Simulation summary

At the r2SCAN+rVV10 level, a surface Cu atom (bonded to 7 Cu, and to Si of the adsorbate; level with the adsorbate-free surface's top heavy atom; one of 2 alike) beside the adsorbed product of the step SiH2Cl2 → SiH2Cl* + Cl* on clean Cu(110) (coverage 0.93 per nm²) (remark: the product may have lower forms) shows a min. Cu-Cu bond distance of 2.45 Å, an upper end of the Cu–Cu bond-length range of 2.55 Å and a surface–adsorbate Cu–Si bond length of 2.66 Å.